{"compound": "reaction Si3H8* → SiH3SiHSiH3* + H* on Si-terminated PtSi(011) (axes b < a < c) precovered with 6.3 Cl per nm²", "system": "1.58 nm² cell", "method": "RPBE//rev-vdW-DF2", "remark": "the surface itself rearranges; it binds differently on the clean surface", "energy of the transition state less that on the clean surface, both relative to the gas [eV]": 1.60}
{"compound": "Mo(NH3)(PF3)3* → Mo(PF3)3* + NH3* on the Mo/N-terminated β-Mo2N(001) surface", "method": "harmonic transition-state theory on rev-vdW-DF2", "remark": "this method missed its lab check on barriers; the program warned about an electronic state", "log10 of the backward rate constant in s⁻¹ (300 °C, per site at unit coverages)": 8.9}
{"compound": "bare (100) face of Si0.5Ge0.5 reconstructed into a p(2×2) pattern of tilted dimers", "system": "one impact of a neutral 35 eV Ar atom, incident along the normal, aimed at a point 0.1 Å from the highest atom, which is Ge, on a line that passes 0.09 Å from Ge at the top and 1.84 Å from Ge 1.7 Å below the top, slab at 0 K, depths below the host's highest atom, negative above it", "method": "r²SCAN molecular dynamics", "remark": "one trajectory, not a mean", "kinetic energy of the slab (at 85.1 fs) [eV]": 18.51, "kinetic energy of the slab (at 461.9 fs) [eV]": 5.28}
{"compound": "amorphous Al2O3 with 7.2 OH per nm²", "system": "C atom (bonded to 3 H and C; one of 3 alike) of intact adsorbed tBuNH2, coverage 0.90 per nm²", "method": "PBEsol ΔSCF on r²SCAN+rVV10 geometries", "remark": "not checked against measurements; one small patch, and a learned potential made the glass; the surface is metastable, as it has a lower form", "core-level C 1s binding-energy shift (relative to C bonded to 3 H and C in gaseous tBuNH2) [eV]": 0.14}
{"compound": "V_O near the a-HfO2/a-SiO2 interface, model 2", "system": "1.2 Å into the amorphous SiO2 from interface 1, total charge 0, reaction: Si-Si + HF → Si-F + H-Si", "method": "RPBE", "remark": "one path at one site in one model; an end point may not be fully relaxed; may include a change elsewhere in the stack; the reactants have a lower arrangement; not checked against measurements", "forward barrier [eV]": 1.72}
{"compound": "2H-molybdenum(IV) selenide", "system": "Pt substitutional on Mo", "method": "HSE06 hybrid DFT", "distance from the Pt atom to its nearest neighbour, Se (charge +1) [Å]": 2.41, "displacement of the Pt atom from the lattice site (charge +1) [Å]": 0.57, "distance from the Pt atom to its nearest neighbour, Se (charge 0) [Å]": 2.42, "displacement of the Pt atom from the lattice site (charge 0) [Å]": 0.64, "distance from the Pt atom to its nearest neighbour, Se (charge -1) [Å]": 2.42, "displacement of the Pt atom from the lattice site (charge -1) [Å]": 0.68}
{"compound": "ferroelectric orthorhombic hafnium dioxide", "system": "Sc-Ta pair (Sc(Hf)–Ta(Hf)), charge +1, spin 1/2, about C1 symmetry", "method": "r²SCAN on HSE06 geometries", "remark": "the electron may be partly the host's own", "net spin on all the Hf atoms [electrons]": -0.03, "net spin on all the O atoms [electrons]": 1.04, "net spin on all the Sc atoms [electrons]": -0.01, "net spin on all the Ta atoms [electrons]": 0.00}
{"compound": "amorphous indium gallium zinc oxide with an atomic ratio of In:Ga:Zn = 1:2:1", "system": "Ga atom (bonded to 4 O; 3.18 Å from the defect) at an O vacancy (charge 0; the missing O was bonded to 2 Ga and 2 Zn; nearest metals Ga at 1.3 Å, Zn at 1.8 Å, Zn at 2.0 Å, Ga at 2.4 Å and Ga at 3.2 Å)", "method": "r2SCAN meta-GGA", "remark": "not checked against measurements; a learned potential made the glass; includes a lasting rearrangement of the glass; with the core hole its sign may differ", "initial-state Ga 1s binding-energy shift (relative to its element's mean in the defect-free film) [eV]": -0.11, "initial-state Ga 1s binding-energy shift (relative to the same atom without the defect) [eV]": -0.02}